With MACE-MPA-0 (machine-learned potential), we obtain for a neutral Ni antisite on the Pd site in NiPdSi (space group P31m, no. 157) (relative to the pure elements, supercell of 27 atoms) a formation energy E_f of 0.40 eV.